Calculated properties

SiMe3Cl adsorbed on fluorinated monoclinic HfO2(-111), with 18.3 F per nm², molecular adsorption, coverage 0.76 nm⁻² by r2SCAN+rVV10 (remark: the surface is metastable, as it has a lower form; a bond of the surface opens) => length of the shortest adsorbate-to-surface Cl-Hf bond 2.65 Å, largest change in Si–Cl bond distance upon adsorption 0.132 Å, largest change in Si–C bond distance upon adsorption -0.021 Å
SiHCl₃(ads) on HfSi(210) (Si-term., b < c < a) by rev-vdW-DF2 (remark: some starts fell apart, so it may be short-lived) => d(Cl_ads–Hf_surf), shortest 2.58 Å, d(Si_ads–Hf_surf), shortest 2.61 Å, d(H_ads–Hf_surf), shortest 1.95 Å, longest chlorine-silicon bond length in the adsorbate 2.33 Å, length of the Si–H bond in the adsorbed state 1.69 Å